Computed values

When Sr₂SiO₄ (distrontium silicate) (I4/mmm, tetragonal) is calculated with GGA-PBEsol, the hole effective mass mh* harmonically averaged over directions is 1.145 m_e, the G_VRH is 84.59 GPa, the VRH-averaged elastic modulus E is 211.1 GPa, the single-crystal elastic constant C11 is 230.4 GPa and the single-crystal elastic constant C12 is 93.64 GPa.
When Cd₃ZnSeTe₃ (R3m, rhombohedral) ((101̄0) biaxial strain, ε = -0.75%) is calculated with SevenNet-0 (machine-learned potential) (remark: without LO-TO splitting), the highest phonon wavenumber at q = 0 (without LO–TO splitting) is 189 cm^-1.